We ran BEEF-vdW on ordered HgTe0.5Se0.5 (Pmn21) and found that its cell volume per atom is 35.6 Å³/atom. We ran MACE-MPA-0 (machine-learned potential) on Sn5ZnS3Se3 (R3) (remark: without LO-TO splitting) and found that its highest optical phonon frequency at Γ is 205 cm-1. When Ir2CoNi (C2/m) is calculated with LDA (VWN), the net spin moment is 0.55 μ_B/atom. We ran r2SCAN meta-GGA on ZrPtSn (F-43m) (+1.5% uniaxial strain along [001]) and found that its cell volume per atom is 21.8 Å³/atom.